First-principles data

Compound; Space group; System; Functional; Remark; Result
KTaO2; P63/mmc; -; r²SCAN; -; bulk modulus 163 GPa
Y2Pd4In3; P-3m1; -; r²SCAN; -; "lattice constant a 4.762 Å; lattice constant c 9.083 Å; density 8.826 g/cm³; mean distance to the nearest neighbour 2.821 Å"
WRe2S2Se4; Cm; -; PET-OMAD-S (machine-learned potential); doubtful: it includes the strain energy of another functional's geometry; formation energy -0.43 eV per atom
palmierite-type Ba3P2O8; -; -; r²SCAN; doubtful: two programs disagree under PBEsol; hole mass (harmonic mean over directions) 2.122 m_e
Zn4InGaO7; P63/mmc; -; RS-DDH; -; calculated smallest direct gap 3.132 eV
BaOsF6; R-3m; at 2.5 GPa; GGA-PBEsol; -; volume 14.0 Å³ per atom
Sc4N2Te3; Pnma; -3% uniaxial strain along [100]; GW (G0W0@PBE); -; calculated band gap 2.09 eV
Sn2GeSi5; Ima2; -; PET-MAD-S 1.6 (machine-learned potential); -; "shear modulus (Hill average) 38.55 GPa; Young's modulus (Hill average) 97.59 GPa; highest zone-centre vibration of the computed cell 441.6 cm⁻¹; energy relative to the Amm2 order 7.211 meV/atom; Poisson's ratio (Hill average) 0.266; Vickers hardness (empirical estimate) 5.821 GPa"
MnPtTe; R3m; -1.5% uniaxial strain along [1-100], other dimensions held; SOGGA; -; magnetic moment 0.00 μB per atom
PbSe2; Fm-3m; -; TM; -; "density of states within about 0.2 eV of the Fermi level 1.352 states/eV per atom; mean Fermi velocity 3.755 10⁵ m/s"
Sc3O; P6322; -; MACE-MPA-0 (machine-learned potential); -; formation energy -1.53 eV per atom
HfSn2SSe5; P3m1; -1.5% uniaxial strain along [1-100]; rev-vdW-DF2; -; volume 25.3 Å³ per atom
TiRuPtAl; I-4m2; -; SevenNet-0 (machine-learned potential); doubtful: it relaxed to a cell whose proportions differ from the given one's by over 8%; "shear modulus (Hill average) 23.84 GPa; Young's modulus (Hill average) 68.78 GPa; Poisson's ratio (Hill average) 0.443; longitudinal speed of sound in a polycrystal 4.691 km/s; transverse speed of sound in a polycrystal 1.505 km/s; elastic Debye temperature 208.6 K"
CsBrF2; R-3m; -; RPA@r2SCAN; doubtful: it includes the strain energy of another functional's geometry; formation energy -1.86 eV per atom
M'-LuTaO4; P2/c; +0.75% biaxial strain in the (010) plane; SCAN; -; hole mass (harmonic mean over directions) 1.648 m_e
Ta3W2Mo4; P-3m1; -; r²SCAN; -; volume 16.3 Å³ per atom
AgCu2In4; R-3m; -; r²SCAN; -; "density of states within about 0.2 eV of the Fermi level 0.346 states/eV per atom; shear modulus (Hill average) 26.52 GPa; Young's modulus (Hill average) 70.72 GPa; elastic constant C11 98.65 GPa; elastic constant C12 57.73 GPa; elastic constant C13 50.69 GPa"
NiPt5; P4/mmm; -; LDA; doubtful: it includes the strain energy of another functional's geometry; formation energy -0.02 eV per atom
Ni5Al6; Immm; -; r²SCAN; -; longest distance from Ni to its first shell of neighbours 2.881 Å
chalcopyrite CdSiAs2; -; -; AM05; -; volume 23.9 Å³ per atom
Pb2Zn2SeTe3; Pmm2; -; PET-MAD-S 1.6 (machine-learned potential); without LO-TO splitting; highest zone-center phonon 148 cm⁻¹
Sr2Fe2CP2; C2/m; -; GGA-PBEsol; -; formation energy -0.68 eV per atom
In6GaBi; P4/mmm; -; r²SCAN; -; density of states within about 0.2 eV of the Fermi level 0.444 states/eV per atom
HfPtS4; P1; -; r2SCAN+rVV10; -; calculated band gap 1.15 eV
Hf3NbN4; C2/c; -; r²SCAN; -; "density of states within about 0.4 eV of the Fermi level 0.290 states/eV per atom; energy relative to the Pmmm order -14.93 meV/atom"
Pd6NiBi; P4/mmm; +2% uniaxial strain along [001], other dimensions held; GGA-PBEsol; -; magnetic moment 0.17 μB per atom
Sr2In2O2S3; C2/m; -; HSE; -; calculated smallest direct gap 3.090 eV
LiCa2AgCl6; R3; at 1 GPa; HSEsol; -; calculated band gap 5.15 eV
Y4FeNi3; I4/mmm; -; HSE; -; calculated band gap 0.00 eV
MgCdCo2Ni2In2; P-4m2; at 6 GPa; r²SCAN; -; magnetic moment 0.34 μB per atom
PtCo3; Imm2; -; MS-B86bl; doubtful: it includes the strain energy of another functional's geometry; formation energy -0.07 eV per atom
IrTl2SbO8; Cmmm; -; LAK; doubtful: the gap is so narrow that the bands may be crossed or inverted; calculated band gap 0.12 eV